Calculated properties

| compound | system | theory | normal translational energy En of Si at time 4.55 fs [eV] | normal translational energy En of Si at time 9.68 fs [eV] | normal translational energy En of Si at time 14.29 fs [eV] | normal translational energy En of Si at time 20.15 fs [eV] | normal translational energy En of Si at time 26.53 fs [eV] | normal translational energy En of Si at time 32.64 fs [eV] |
|---|---|---|---|---|---|---|---|---|
| initially bare β-Si3N4(10-10), then modified (2 N replaced by 3 O: 3.0 per nm²) | recoil ejection of Si from the surface, kick along the outward normal to the Si atom, which has 2 Si-N and 2 Si-O bonds to the surface and lies 0.88 Å below the highest atom, 1.32 nm² cell at 0 K, one trajectory after a recoil of 21.42 eV | r2SCAN molecular dynamics | 18.23 | 14.18 | 13.03 | 11.41 | 8.82 | 6.38 |